DFT results

When the band of the O-H stretch of OH bonded to two In (one mode per cell) at the reacting site before the step O-H* + SiMe3(NMe2) → O-SiMe3* + HNMe2 on hydroxylated bixbyite-type In2O3(111) (3.4 bridging OH nm⁻²) (computational cell 1.8 nm² in area) is calculated with GGA-PBEsol (remark: such values missed their lab check in r2SCAN+rVV10), the harmonic wavenumber is 3702 cm-1. When Pt at the Ga position in monoclinic IGZO (InGaZnO4) (P2/m) (ordered-cation model, N↑ − N↓ equivalent to 0 μB at q = +1 and 1 μB at q = 0) is calculated with HISS (remark: a lower electronic state was found; such values missed their lab check), the vertical emission energy if radiative (electron capture at charge +1) is 1.08 eV, the vertical photoionization energy (electron release from charge 0) is 3.58 eV, the vertical emission energy if radiative (hole capture at charge 0) is 0.46 eV and the vertical photoionization energy (hole release from charge +1) is 2.96 eV. We ran optB88-vdW//rev-vdW-DF2 on the bond scission of adsorbed W(CH3)6 that gives W(CH2)(CH3)5* and H* on tungsten (110) (remark: the same calculation in rev-vdW-DF2 missed its lab check; a reactant or product has no intact minimum) and found that its activation barrier from the adsorbed reactant is 0.47 eV and its energy of the transition state relative to the gas-phase reactant is -0.41 eV. We ran optB88-vdW//rev-vdW-DF2 on B2 ruthenium monosilicide and found that its energy of formation is -0.48 eV/atom. In the lab, RuSi (phase not stated) shows a formation enthalpy of -67 kJ/mol (298 K). When V_Cu at the fcc Cu(110) surface (bulk-truncated surface) is calculated with RPBE (remark: not checked against measurements), the formation energy (against the bulk) is 0.27 eV. When the reaction O-[C4H12NSi]* + HfCp(NMe2)3 → O-Hf(C5H5)(NMe2)2* + [C4H12NSi]NMe2 (HfCp(NMe2)3 = (cyclopentadienyl)tris(dimethylamido)hafnium) at a full inhibitor layer of bis(dimethylamino)dimethylsilane (bound by SiMe2(NMe2)2 + H* → SiC4H12N* + C2H7N; 1.7 per nm²) on a-HfO2 with a surface OH coverage of 6.7 per nm² (1.19 nm² of surface per supercell) is calculated with r²SCAN+rVV10 (remark: not checked against measurements; a higher saddle may lie on the way; an unconfirmed saddle; one patch of a glass that a learned potential made; other bonds change too), the transition-state energy (relative to the separated reactants) is 1.24 eV and the activation barrier (from the adsorbed state) is 2.03 eV. When the reaction HfI4 → HfI3* + I* on bare Pt(111) surface (1.07 nm² of surface per supercell) is calculated with rev-vdW-DF2//r²SCAN+rVV10 (remark: r2SCAN+rVV10 missed its lab check on barriers; its electronic state is in doubt), the activation barrier (from the adsorbed state) is 0.10 eV and the transition-state energy (relative to the separated reactants) is -3.63 eV. When adsorbed CH3C(CH3)N on Mo(111) is calculated with rev-vdW-DF2, the net Bader charge on the adsorbate is -1.13 e, the work function change on adsorption (one adsorbate per 1.2 nm²) is -0.33 eV and the highest harmonic wavenumber of the adsorbate is 3003 cm-1. We ran LDA on r²SCAN+rVV10 geometries on a free-standing brookite TiO2 nanosheet with (001) faces and 6 cation layers (indices w.r.t. 9.2×5.4×5.1 Å cell, O swapped for 2 F on both sides, 2× per side per 50 Å²) (remark: not checked against measurements) and found that its surface energy (mean of both faces, relative to the crystal and free HF and H2O at 0 K) is -0.02 J/m2, its energy change from the bare film (per O replaced by 2 F, taking up HF and giving off H2O, negative if favorable) is -2.093 eV and its magnitude of the difference between its faces' vacuum levels is 0.22 eV. We ran DD-r²SCAN on Ti at the Zr position in m-zirconium oxide (ground-state structure at each charge state q) (remark: the supercell may bias an open shell's anisotropy; not checked against measurements) and found that its slope of the formation energy with tensile biaxial strain in the (001) plane (charge -2, Fermi level at the valence band top) is -99 meV/% and its slope of the formation energy with tensile strain under uniaxial stress along [100] (charge -2, Fermi level at the valence band top) is -106 meV/%. We ran optB88-vdW//rev-vdW-DF2 on the reaction 3 IrCp(CO)2(g) + 5/2 Si2H6(g) → Ir3Si5(s) + 3 CpH(g) + 6 CO(g) + 6 H2(g) (remark: this method missed its lab check, putting depositions too far uphill) and found that its electronic reaction energy is -2.16 eV, its reaction free energy with each gas at 1 bar (200 °C) is -7.92 eV, its reaction free energy with each gas at 1 bar (300 °C) is -9.03 eV and its reaction free energy with each gas at 1 bar (400 °C) is -10.14 eV. We ran r²SCAN+rVV10 on a single Bi adatom on freestanding monolayer graphene with a divacancy edged by 4 alternating N and O dopants (remark: this method missed its lab check; may not be converged; the highest hop lies on one face, not in the crossing) and found that its energy relative to the free atom (at the transition state for passing through) is 1.22 eV, its energy relative to bulk Bi (at the transition state for passing through) is 3.77 eV and its energy relative to an adatom on the pristine sheet (at the transition state for passing through) is 1.40 eV. We ran LDA + Kubo-Greenwood on PBEsol geometries on antisite disorder in Al3V (I4/mmm) (D022 structure, long-range order parameter 0.00, where 1 is ordered and 0 random, atoms at rest, averaged over directions) (remark: not checked against measurements; run without spin, though such a defect may be magnetic; a cell changed shape, which a film might not allow) and found that its residual resistivity is 136 μΩ cm. We ran transition-state theory on rev-vdW-DF2//r²SCAN+rVV10 on the reaction N-SiH2(NHtBu)* + NH3 → N-SiH2(NH2)* + tBuNH2 (co-reactant's ligand exchange; following N-H* + SiH2(NHtBu)2 → N-SiH2(NHtBu)* + tBuNH2; the grafted Si is bonded to one NH of the surface) on (0001) surface of β-Si3N4 covered by 6.0 NH2 and 6.0 NH per nm² (slab model with a 1.50 nm² lateral cell) (remark: r2SCAN+rVV10 missed its lab check on barriers) and found that its log10 of the rate constant of crossing the barrier in s⁻¹ (from the adsorbed state, 300 °C) is -0.1 and its log10 of the rate constant of crossing the barrier in s⁻¹ (from the adsorbed state, 400 °C) is 1.6. We ran HSE06 on r²SCAN geometries on an In atom (bonded to 5 O; 3.91 Å from the defect) at an O vacancy (charge 0; the missing O was bonded to 1 In and 3 Zn; nearest metals In at 1.5 Å, Zn at 1.7 Å, Zn at 2.4 Å, Zn at 2.4 Å and In at 3.4 Å) in amorphous indium-zinc oxide (1:1 In:Zn) (remark: such values missed their lab check, which had only other elements; a learned potential made the glass) and found that its quadrupole coupling C_Q of ¹¹⁵In is 276 MHz. When the gas-phase dissociative ionization e⁻ + Si(vinyl)F2 → SiF2 + C2H3⁺ + 2 e⁻ is calculated with CCSD(T)//ωB97X-D3(BJ) (remark: not checked against measurements), the thermochemical threshold energy at 0 K is 10.68 eV. When SiH3 on Si(100)-(2×1) where every dimer carries one OH on one atom and one H on the other, the OH always on the same side of the row (molecular adsorbate, areal density 0.85 nm⁻²) is calculated with HSE06-D3//r²SCAN+rVV10 (remark: not checked against measurements; at best metastable, as a reacted form is lower in r2SCAN+rVV10; a bond of the surface opens), the adsorption energy (negative if bound) is -1.00 eV. We ran ωB97M-V/SMD//B3LYP-D4 on the breaking of the Si–H bond in Si(OH)3-H by aqueous OH⁻ (3 added explicit waters, c(etchant) = 1 mol/L, associative path instead of the lowest path located) (remark: this method missed its lab check) and found that its Gibbs energy barrier at 25 °C (largest rise from the reactants or any minimum reached first) is 50.1 kJ/mol. When the gas-phase ligand exchange SiH2I2 + SiH2Cl2 → SiH2ClI + SiH2ClI is calculated with PW6B95-D3(BJ)//ωB97X-D3(BJ) (remark: not checked against measurements), the activation enthalpy at 298 K (from separated reactants, singlet path) is 133.3 kJ/mol. When a Zn atom (bonded to 4 O at 1.93 to 2.00 Å) in amorphous gallium-zinc oxide (2:1 Ga:Zn) (quenched structure 1, no defects) is calculated with r²SCAN with semicore states (remark: such values missed their lab check; a learned potential made the glass), the quadrupole coupling C_Q of ⁶⁷Zn is -10.9 MHz. We ran a mean-field microkinetic model on optB88-vdW//rev-vdW-DF2 (worse than guessing on published processes) on thermal ALD of Co on Co(0001) from Co2(CO)8, then CH3OH (doses: 10 Pa for 2 s then 100 Pa for 10 s, with 5 s purges) (remark: this model missed its lab check; the model has no sink for the precursor's carbon, so any that stays limits growth; saturation is unsure, as dense layers rebuild the surface; unlimited, CVD-like growth from an endless supply of gas, with solid C favoured) and found that its net Co growth per cycle (100 °C) is 90 atoms/nm², its net Co growth per cycle (200 °C) is 46000 atoms/nm², its net Co growth per cycle (300 °C) is 170000 atoms/nm² and its net Co growth per cycle (400 °C) is 160000 atoms/nm². We ran r²SCAN on an O atom (bonded to 3 In and 1 Ga; 2.78 Å from the defect) at an O vacancy (charge 0; the missing O was bonded to 3 In and 1 Ga; nearest metals Ga at 1.5 Å, In at 1.8 Å, In at 2.3 Å, In at 2.8 Å and In at 3.8 Å) in amorphous 4:1:1 indium-gallium-zinc oxide (remark: not checked against measurements; a learned potential made the glass; with the core hole its sign may differ) and found that its initial-state O 1s binding-energy shift (relative to its element's mean in the defect-free film) is 0.44 eV and its initial-state O 1s binding-energy shift (relative to the same atom without the defect) is 0.04 eV. We ran RPBE//rev-vdW-DF2 on the reaction Ru(CH2CHCHCH2)(PhEt)(g) + 8 CH3OH(g) → Ru(s) + 8 CO(g) + 12 CH4(g) (PhEt: ethylbenzene) (remark: this method missed its lab check, putting depositions too far uphill) and found that its electronic reaction energy is -3.18 eV, its reaction free energy with each gas at 1 bar (200 °C) is -11.69 eV, its reaction free energy with each gas at 1 bar (300 °C) is -13.21 eV and its reaction free energy with each gas at 1 bar (400 °C) is -14.71 eV. We ran ωB97M-V//ωB97X-D3(BJ) on gaseous RuOF4 and found that its energy of the triplet relative to the singlet is 39.7 kJ/mol.